According to N12, Ru2CsAs2 in I4/mmm has a DOS within ~0.4 eV of EF of 0.773 states/eV per atom.

According to MS-B86bl, RhMoNbTa in F-43m has a DOS within ~0.4 eV of EF of 0.876 states/eV per atom.

At the OFR2 level, AlTi3Mg2S8 in R-3m shows a DOS within ~0.4 eV of EF of 0.467 states/eV per atom, a spin polarization ratio near the Fermi energy of 86.25 % and a maximum atom-resolved spin moment of 0.808 μB.

At the hybrid DFT (HSE06) level, GaIr3La2 in R-3m shows a DOS within ~0.4 eV of EF of 0.390 states/eV per atom.

According to hybrid DFT (HSE06), MnAl (manganese aluminum) in Pm-3m has a DOS within ~0.4 eV of EF of 0.331 states/eV per atom, a spin polarization ratio near the Fermi energy of -56.42 % and a maximum atom-resolved spin moment of 3.915 μB. In experiments on MnAl (τ, P4/mmm), the ordered moment is 1.94 μB (for Mn).

At the MS-PBEl level, a Pb-on-Ta substitution in Ta2Si (ditantalum silicide) in I4/mcm (1 of 16 replaced) shows a DOS within ~0.4 eV of EF of 0.568 states/eV per atom.

According to DFT (r2SCAN), AgAu5 in P-6m2 has a DOS within ~0.4 eV of EF of 0.272 states/eV per atom.

According to mBEEF, TiTa2NbC3 in R3m has a DOS within ~0.4 eV of EF of 0.464 states/eV per atom.

According to hybrid DFT (HSE06), a Cd-on-Ga substitution (site 3 of 6) in Ga3N2As in P3m1 (1 of 18 replaced) has a DOS within ~0.4 eV of EF of 0.054 states/eV per atom.

According to AM05+SOC, a Sr-on-La substitution in RhLaMgGe2 in I-4m2 (1 of 5 replaced) has a DOS within ~0.4 eV of EF of 0.564 states/eV per atom.

According to DFT (r2SCAN), a neutral Ba interstitial in Pt3IrBa2Ge4 in P-4m2 (cell size N_atoms = 30) has a DOS within ~0.4 eV of EF of 0.411 states/eV per atom.

At the DFT-PBEsol level, neutral Mg on the Al site in AlMg3B8 in P6/mmm (cell size N_atoms = 48) shows a DOS within ~0.4 eV of EF of 0.205 states/eV per atom.